DFT results

formula; symmetry; functional; remark; formation enthalpy [eV per atom]
C18H10O4; P-1; rVV10; -; -0.28
CsRhS2; R3m; r2SCAN+rVV10; doubtful: it includes the strain energy of another functional's geometry; -0.94
BaAgGa2; Cmcm; DFT (LDA); doubtful: it includes the strain energy of another functional's geometry; -0.36
Co2Ag3Ir3; Amm2; DFT-HSE06; doubtful: it includes the strain energy of another functional's geometry; 0.26
Ru5Pd2Si2Ge2; P3m1; DFT-r2SCAN; doubtful: it includes the strain energy of another functional's geometry; -0.18
C3NbTa2; Cmcm, orthorhombic; PET-OMat-S (machine-learned potential); -; -0.60
CGaTa2; R-3m, rhombohedral; DFT-r2SCAN; -; -0.49
cadmium orthosilicate; Pbam, orthorhombic; optPBE-vdW; -; -1.80
Pt3Cu5; Cmmm; r2SCAN+SOC; doubtful: it includes the strain energy of another functional's geometry; -0.14
As5GaIn4; R-3m, rhombohedral; DFT-r2SCAN; -; -0.12
Sn2TiS6; P-31m; rev-vdW-DF2; -; -0.75
C2Sc; C2/m, monoclinic; DFT-r2SCAN; -; -0.46